Calculated properties

Calculations on an orthorhombic (Pca2_1) Hf0.5Zr0.5O2(001) ferroelectric capacitor with Ta-terminated TaN(111) electrodes at zero bias (8 cation planes thick, ordered alloy, rock-salt TaN strained to fit the film, abrupt single-domain model, polarization counted from cubic fluorite, at the interface that the polarization points away from) with r2SCAN+rVV10 (remark: not checked against measurements; an electrode reconstructed) yield a height of the first electrode layer above the film's outermost cations of 2.83 Å, an electrode rumpling (first atomic layer) of 0.09 Å, an areal Bader charge density of the nearer half of the electrode of 5.06 e/nm², a mean Bader charge q_Bader of the film's outermost O of -1.35 e and a largest outward offset of the film's O from its terminal cation layer of 1.57 Å.

With PBE0-D3(BJ), we obtain for gaseous GeH2(SMe2) a magnitude of the dipole moment of 4.34 D, a HOMO eigenvalue of -5.85 eV, a theoretical ΔE_HOMO-LUMO of 5.32 eV, a ZPE correction to the electronic energy of 238.8 kJ/mol, a standard entropy S° at 298 K of 364 J/(mol K) and a harmonic frequency of the mode with the highest IR intensity of 1877 cm-1.

With optB86b-vdW on r2SCAN geometries, we obtain for interstitial Ru in W (Pm-3n) (remark: not checked against measurements) a Ru defect formation energy (reference: elemental bulk Ru) of 6.58 eV.

Calculations on a C atom (in C3H7Cl2Si; bonded to 3 H and C) of reacted Si(nPr)Cl3 (split into C3H7Cl2Si (on Ti) and Cl (on Ti)) on pristine TiN (100) facet (coverage = 0.86/nm2) with RPBE ΔSCF on r2SCAN+rVV10 geometries (remark: its lab check passed, but had no case like this; other products may be lower) yield a C 1s core-level binding energy (CLBE, Fermi-level reference, aligned to one measured peak) of 285.32 eV.

With PBEsol, we obtain for the C interstitial in wurtzite AlN (P6_3mc) (q = -2) (remark: from a small supercell, whose images affect the defect strongly) a C self-force constant along the softest principal axis of 16.8 eV/Å², a middle eigenvalue of the on-site force-constant matrix of C of 20.8 eV/Å² and a C self-force constant along the stiffest principal axis of 40.9 eV/Å².

Calculations on a free-standing (100) nanofilm (thickness 0.69 nm) of NbAs (I4_1md) (4 atomic planes, ordered array of 2.4 H adatoms per nm² on the upper surface) with PBEsol + non-self-consistent spin-orbit coupling on rescaled r2SCAN geometries (remark: a slightly lower magnetic state may exist) yield a DOS(EF) normalised by the number of atoms in the conductor of 0.742 states/(eV atom).

With PBE0-D3(BJ)//ωB97X-D3(BJ), we obtain for the gas-phase dissociative ionization e⁻ + Mo(NtBu)2Cl2 → Mo(NtBu)2Cl⁺ + Cl + 2 e⁻ (remark: not checked against measurements) a 0 K thermochemical threshold energy of 11.44 eV.

Calculations on the reaction N-H* + SiHCl3 → N-SiHCl2* + HCl on amorphous Si3N4 surface with 4.3 NH2 nm⁻² and 4.3 NH nm⁻² (simulation cell cross-section 1.16 nm²) with optB88-vdW//r2SCAN+rVV10 (remark: r2SCAN+rVV10 missed its lab check on barriers; includes a surface proton's move; its edge-sharing tetrahedra may be unusually reactive; one patch of a glass that a learned potential made; the slab has a lower form) yield a transition-state energy relative to the adsorbed state of 0.56 eV.

With r2SCAN+rVV10, we obtain for P42/nmc tetragonal ZrO2:(Gd,F), Gd on 3.12% of cation sites, F on 1.56% of anion sites (no applied stress, one SQS realization with cell contents Zr31GdO63F) (remark: this method missed its lab check) a ⟨ε^S⟩, static relative permittivity of 49.5, a smallest principal value of εr^S (static) of 18.5, an intermediate principal static dielectric constant at constant strain of 62.7 and an ε_max^S (static, largest principal value) of 67.2.

Calculations on the band of the antisymmetric As-H stretch of AsH2 bonded to Si (one mode per cell) at the reacting site after the step AsH3(g) → AsH2* + H* (at the two atoms of one dimer (bare Si and bare Si)) on clean Si0.5Ge0.5(001)-2×1 (supercell cross-section 2.5 nm²) with rev-vdW-DF2 (remark: the product may have lower forms) yield a mean length of the bonds involved in the stretch of 1.539 Å.

Calculations on gaseous MeCHO (name: acetaldehyde) with B2GP-PLYP-D3(BJ)//ωB97X-D3(BJ) yield a vertical IP of 10.28 eV and an adiabatic IE of 10.17 eV.

Calculations on anatase-type TiO2 with Te occupying 1 of the Ti sites in 16 formula units (stress-free, space group C2, the ideal anatase cell's axes a ≤ b) with r2SCAN+rVV10 (remark: this method missed its lab check; functionals give different space groups; the gap is narrow, which makes responses unsure) yield a soft-mode fraction of the ionic dielectric constant along a of 0.17, a Δε_soft/ε_ion along b of 0.17 and a soft-mode fraction of the ionic dielectric constant along c of 0.11.

With HSE06, we obtain for Os on Hf's site in monoclinic HfO2 (P21/c) (in its lowest form at each charge) (remark: not checked against measurements) a charge-state transition level (0/-1) referenced to the VBM of 3.54 eV, a pressure coefficient of the energy separation from the VBM up to the (0/-1) level of 12 meV/GPa and a pressure coefficient of the depth of the (0/-1) charge transition level below the conduction band edge of -12 meV/GPa.

With ωB97M-V//PBE0-D3(BJ), we obtain for the gas-phase reaction CH3Cl → CH3 + Cl a bond dissociation enthalpy (BDE) at 298 K of 353.4 kJ/mol, a G(products) − G(reactants) at 298 K and 1 bar of 316 kJ/mol, a G(products) − G(reactants) at 500 K and 1 bar of 290 kJ/mol and a G(products) − G(reactants) at 700 K and 1 bar of 262 kJ/mol.

With PBEsol, we obtain for wurtzite AlN:Be (6.25% of cation sites) with compensating N vacancies (2.08% of N sites) (fully relaxed, single Al45Be3N47 SQS, single domain) (remark: the same calculation in r2SCAN+rVV10 missed its lab check) a piezoelectric tensor component d33 of 6.6 pm/V, a piezoelectric tensor component d31 of -2.6 pm/V, a piezoelectric tensor component d15 of -3.0 pm/V and a d33,f piezo coefficient of a clamped thin film (c-axis direction) of 4.92 pm/V.

Calculations on an N vacancy (charge +1; 3.7 Å into the amorphous Si3N4 from the interface at the Ga face (0001) of GaN; nearest its centre are Si at 1.5 Å, Si at 2.1 Å and N at 2.1 Å) in a stack of GaN with Si3N4 films on its polar faces with PBEsol on HSE06 geometries (remark: atoms' shifts narrowly missed their lab check; one small model of the interface; includes a wider rearrangement of the stack) yield a defect-induced initial-state ΔEB(Si 2p) for one atom at a distance of 2.7 Å from the defect center of -0.20 eV, a defect-induced N 1s BE shift without final-state effects (mean of 2 atoms 2.8 Å from the defect center) of 0.21 eV, a defect-induced initial-state ΔEB(N 1s) for one atom at a distance of 2.9 Å from the defect center of 0.30 eV, a defect-induced initial-state ΔEB(N 1s) for one atom at a distance of 3.2 Å from the defect center of 0.13 eV, a defect-induced initial-state ΔEB(Si 2p) for one atom at a distance of 3.4 Å from the defect center of 0.12 eV and a change in N 1s binding energy on introducing the defect (initial-state model, single atom, lower in value of 2 kinds of site 3.5 Å from the defect centre) of -0.08 eV.